DFT results

We ran HSE06, intrinsic part, bands filled at 300 K on Ca3Ir4Ge4 [I-43m, No. 217] and found that its σSH (HSE06) is 786 ħ/e S/cm and its HSE06 spin Hall conductivity with spin polarization parallel to the spin current is 0 ħ/e S/cm.

We ran HSE06, intrinsic part, bands filled at 300 K on CsCl-type CaHg and found that its σSH (HSE06) is 30 ħ/e S/cm and its HSE06 spin Hall conductivity with spin polarization parallel to the spin current is 0 ħ/e S/cm.

We ran HSE06, intrinsic part, bands filled at 300 K on eta-Hf3N2 and found that its σSH (HSE06) is -336 ħ/e S/cm and its HSE06 spin Hall conductivity with spin polarization parallel to the spin current is 101 ħ/e S/cm.

We ran HSE06, intrinsic part, bands filled at 300 K on HgBi2 [P-3m1, No. 164] and found that its σSH (HSE06) is 979 ħ/e S/cm and its HSE06 spin Hall conductivity with spin polarization parallel to the spin current is 181 ħ/e S/cm.

When Mo5Cr11 [Pm, No. 6] is calculated with HSE06, intrinsic part, bands filled at 300 K, the σSH (HSE06) is -173 ħ/e S/cm and the HSE06 spin Hall conductivity with spin polarization parallel to the spin current is 87 ħ/e S/cm.

We ran HSE06, intrinsic part, bands filled at 300 K on Zr3Ge2 [P4/mbm, No. 127] and found that its σSH (HSE06) is -216 ħ/e S/cm and its HSE06 spin Hall conductivity with spin polarization parallel to the spin current is 12 ħ/e S/cm.

When Zr5AlPb3 [P6_3/mcm, No. 193] is calculated with HSE06, intrinsic part, bands filled at 300 K, the σSH (HSE06) is -233 ħ/e S/cm and the HSE06 spin Hall conductivity with spin polarization parallel to the spin current is 178 ħ/e S/cm.

We ran HSE06, intrinsic part, bands filled at 300 K on Hf3ZrO [Cm, No. 8] and found that its σSH (HSE06) is -96 ħ/e S/cm and its HSE06 spin Hall conductivity with spin polarization parallel to the spin current is 300 ħ/e S/cm.

When Hf4TiC5 [I4/m] is calculated with HSE06, intrinsic part, bands filled at 300 K, the σSH (HSE06) is -360 ħ/e S/cm and the HSE06 spin Hall conductivity with spin polarization parallel to the spin current is 22 ħ/e S/cm.

We ran HSE06, intrinsic part, bands filled at 300 K on Mg8Ag [Cmcm] and found that its σSH (HSE06) is 82 ħ/e S/cm.

When kotulskite (PdTe) is calculated with HSE06, intrinsic part, bands filled at 300 K, the σSH (HSE06) is 38 ħ/e S/cm and the HSE06 spin Hall conductivity with spin polarization parallel to the spin current is 38 ħ/e S/cm.

When Sc3SbSe2 [C2/c, No. 15] is calculated with HSE06, intrinsic part, bands filled at 300 K, the σSH (HSE06) is -52 ħ/e S/cm and the HSE06 spin Hall conductivity with spin polarization parallel to the spin current is 47 ħ/e S/cm.